First-principles data

Crystal & System & Theory & Remark & Specific resistance added to the clean boundary's [fΩ m²] & Specific resistance [fΩ m²] & Mean electron reflection probability (incident from the (10 -6 -4 1) grain) [%] & Mean electron reflection probability (incident from the (8 -6 -2 -9) grain) [%] & Landauer conductance per area [×10¹⁵ S/m²] \\
\hline
interstitial S at the asymmetric 70° grain boundary (10 -6 -4 1)/(8 -6 -2 -9) in hcp Ru & site ranked 69 of 76 from the most stable by a learned potential, 0.99 solute atoms per nm² & PBEsol + Landauer transport & the same calculation in r2SCAN missed its lab check on pure metals' clean boundaries & 0.133 & 0.895 & 55.8 & 61.1 & 0.6527 \\